First-principles data

cinnabar-type mercuric selenide
functional: rVV10
calculated energy gap: 0.6 eV
expt.: HgSe (F-43m): band gap = 0.0 eV (zero-gap material)

InGa3N3As [No. 156], using the InAl3N3As cell parameters
functional: DFT (PBEsol)
DOS within ~0.2 eV of EF: 0.120 states/eV per atom

SrLa2InN [No. 123]
functional: DFT (PBEsol)
calculated energy gap: 0.0 eV

4H-elemental silver, +2% equibiaxial strain in (0001)
functional: GFN1-xTB (tight binding)
remark: without LO-TO splitting
maximum zone-center phonon frequency (no LO-TO splitting): 173 cm-1

RbNaSc2S4 [No. 187]
functional: WC
average electron effective mass: 0.65 m_0

Rh2AuGe [No. 123], using the Rh2CuGe cell parameters
functional: r2SCAN meta-GGA
mean nearest-neighbour (NN) spacing: 2.574 Å
mean distance between the gold site and the 8 closest atoms: 2.574 Å

LiZn2AlSe4 [No. 121]
functional: DFT (PBEsol)
εs: 9

LiAgHgSiSe3Te [No. 1]
functional: r2SCAN meta-GGA
lowest optical-branch frequency at the BZ center (negative for an imaginary mode): 21.81 cm-1

RbAlCl6 [No. 1]
functional: vdW-DF3-opt1
volume: 30 Å3/atom

Mg2Y3Al [No. 164]
functional: r2SCAN meta-GGA
electrical resistivity at 300 K: 40 μΩ·cm

Mg5SSeTe3 [R3m], -0.8% uniaxial strain along [0001]
functional: r2SCAN meta-GGA
⟨ε⊥⟩: 0.229 %

Ag2H6N2IBr [No. 6]
functional: PET-MAD-S 1.6 (machine-learned potential)
Voigt–Reuss–Hill shear modulus: 4.72 GPa
E_Hill: 12.27 GPa
frequency of the highest optical mode at Γ in the computed cell: 3411 cm-1
mixing enthalpy with respect to P21/m AgH3NBr and P21/m AgH3NI: 3.239 meV atom⁻¹
Poisson's ratio νH in the Hill approximation: 0.298
longitudinal wave speed cL in a polycrystal: 2.005 km s⁻¹